First-principles data

calcium silver antimonide Ca2AgSb (Fm-3m) / DFT (PBEsol) / compression modulus: 46 GPa
intermetallic MgZnHf4In6 (C2/m) / DFT (PBEsol) / compression modulus: 96 GPa